Q: What does WC give for MoO2 (molybdenum oxide) in Fd-3m?
A: The DOS within ~0.4 eV of EF is 0.666 states/eV per atom.

Q: What does rigid-ion Morse (force field) give for normal spinel Mg2SnO4 in Fd-3m?
A: The mean atomic volume is 11.6 Å³/atom.

Q: What does PBE+U give for Tl2V3BiO8 in C2/m?
A: The formation energy per atom is -1.90 eV atom⁻¹.

Task: estimate the revPBE result for Cs2HgO6S2 in R-3m (remark: doubtful: it relaxed to a cell whose proportions differ from the given one's by over 8%).
Answer: CBM effective mass 0.44 mₑ

Q: What does rev-vdW-DF2 give for AlGe2SbTe5 in P3m1 (P3m1 order with 30% unlike pairs)?
A: The calculated energy gap is 0.00 eV.

Q: What does r²SCAN+D3(BJ) give for Al4Se3S in P3m1?
A: The harmonic average of the effective mass of holes over crystal directions is 0.552 mₑ.

Q: What does SCAN give for NaBiTiSnO6 in R3 (-3% uniaxial strain along [11-20], other dimensions held)?
A: The harmonic average of the effective mass of holes over crystal directions is 1.577 mₑ.

Q: What does PET-OMAD-S (machine-learned potential) give for AgB2NaSe4 in I422 (remark: without LO-TO splitting)?
A: The highest optical phonon frequency at Γ is 676 cm⁻¹.